Calculated properties

| formula | space group | case | method | surface energy γ [J m⁻²] |
|---|---|---|---|---|
| FeAuZn(101) surface | P4/nmm | 11.3-Å-thick slab | PBEsol | 1.52 |